Calculated properties

formula, space group, theory, result
CsHg4I, F-43m, r2SCAN + SOC, valence-band spin splitting 260 meV; spin-splitting energy ΔE (CB) 0.00 meV
TlZnBr3, P1, r2SCAN + SOC, valence-band spin splitting 51 meV; k-linear spin-splitting coefficient of the valence band 0.19 eV Å; spin-splitting energy ΔE (CB) 230 meV
YSc2Ga9, P4/mmm, r2SCAN meta-GGA, ΔEf -0.5 eV atom⁻¹
PtBr3, R-3, r2SCAN + SOC, valence-band spin splitting 0.00 meV; k-linear spin-splitting coefficient of the valence band 0.00 eV Å; spin-splitting energy ΔE (CB) 0.00 meV; CB spin-splitting coefficient α 0.00 eV Å
Pd3P2Se6S2, P-3m1, r2SCAN+rVV10, slope of Eg versus pressure -204 meV/GPa; calculated hydrostatic deformation potential of the gap (dE_g/dlnV) 3.78 eV; calculated rate of change of the minimum vertical gap with the natural logarithm of volume 3.45 eV; B 18.5 GPa
PrCoGe, P4/nmm, r2SCAN meta-GGA, bulk modulus 72 GPa
SiOF2, Pnna, r2SCAN+rVV10, conduction-band effective mass along b 0.60 m_e; electron effective mass along the a axis 0.65 m_e; electron effective mass along the c axis 0.67 m_e
Ra3AsBr3, Pm-3m, r2SCAN+rVV10, formation energy relative to the convex hull 69 meV/atom; E_coh per atom 3.80 eV atom⁻¹; mass per unit volume 5.30 g/cm^3; formation energy per atom including spin-orbit coupling -2.009 eV atom⁻¹
Mg2Ir2In, Immm, r2SCAN meta-GGA, 400–700 nm absorption cross section per volume of a sphere in water in the small-particle limit 17 μm²/μm³; 700–1350 nm absorption cross section per volume of a sphere in water in the small-particle limit 5.1 μm²/μm³
Pt4B, Ccce, r2SCAN meta-GGA, average QTAIM atomic volume of Pt 16.7 Å3; average QTAIM atomic volume of B 4.6 Å3
Mn4(P4O13)(PO4)(P2O7), P-1, r2SCAN+U, average volume per atom 12 Å3/atom
Ag(C8H6ON4S)(PF6), Cm, r2SCAN+rVV10, mass per unit volume 2.59 g/cm^3
GaRh2Se4, Fd-3m, r2SCAN meta-GGA, Ga-site Vzz 0.00 ×10²¹ V/m²; Rh-site Vzz -3.17 ×10²¹ V/m²; ηQ(Rh) 0.00; Se-site Vzz 12.4 ×10²¹ V/m²; ηQ(Se) 0.00
Ta3Ru4, Pnma, r2SCAN meta-GGA, average QTAIM atomic volume of Ta 12.9 Å3; average QTAIM atomic volume of Ru 17.5 Å3
Fe2CoRh, P4/mmm, r2SCAN meta-GGA, Rh-site Vzz 1.89 ×10²¹ V/m²; ηQ(Rh) 0.00
RbCaBiCl6, P-31c, r2SCAN + SOC, valence-band spin splitting 0.00 meV; k-linear spin-splitting coefficient of the valence band 0.00 eV Å; spin-splitting energy ΔE (CB) 0.00 meV; CB spin-splitting coefficient α 0.00 eV Å